Simulation summary

With PET-MAD-S 1.6 (machine-learned potential), we obtain for CuIn5 (space group P-3m1) an enthalpy of formation of 0.1 eV/atom.
Calculations on Al4GdY (space group F-43m) with PET-OMat-S (machine-learned potential) yield a wavenumber of the lowest-lying optical phonon at the Brillouin zone centre (negative if imaginary) of 127.1 cm^-1.
Calculations on GaHf2C (space group R-3m) with DFT-PBEsol yield an average DOS within approximately ±0.2 eV of the Fermi level of 0.279 states/eV per atom, a mean magnitude of the group velocity on the Fermi surface of 6.294 10⁵ m/s, a Hill-averaged shear modulus GH of 100.2 GPa, a modulus of elasticity (Hill average) of 245.0 GPa, an elastic stiffness c11 of 315.0 GPa and an elastic stiffness c12 of 70.32 GPa.
With DFT (LDA), we obtain for SnHfSi2CGe3 (space group Cm) an average DOS within approximately ±0.2 eV of the Fermi level of 0.174 states/eV per atom.
With DFT-r2SCAN, we obtain for MgGeN2 (space group I-42d) a mh* (harmonic average over directions) of 0.591 m_0.
With DFT-PBEsol, we obtain for BaSrAu4Ag2Zn4 (space group C2/m) a K0 of 71 GPa.
With HSE06+BSE, we obtain for tetragonal HfSrO3 (space group I4/mcm) ((110) biaxial strain, ε = -1.5%) an EB of the lowest-lying direct exciton of 0.536 eV and a refractive index at λ = 589 nm from the Bethe–Salpeter equation of 2.132.
Calculations on Cu2AuSn2 (space group P3m1) with DFT-r2SCAN yield an enthalpy of formation of 0.1 eV/atom.
Calculations on HfTe2 (space group P63mc) (at a pressure of 6 GPa) with N12 yield an average DOS within approximately ±0.2 eV of the Fermi level of 0.337 states/eV per atom.
With DFT (LDA), we obtain for Al2In3P2Sb3 (space group R3m) an enthalpy of formation of -0.1 eV/atom.
With DFT-PBEsol, we obtain for L12 CoNi3 (space group Pm-3m) an enthalpy of formation of 0.0 eV/atom.
Calculations on Cd2B (space group P-3m1) with DFT-PBEsol yield a density of 8.260 g/cm3, an average nearest-neighbor distance ⟨dNN⟩ of 2.491 angstrom, a lattice parameter a of 3.139 angstrom and a mean first-shell distance ⟨R⟩ for the Cd site of 2.936 angstrom.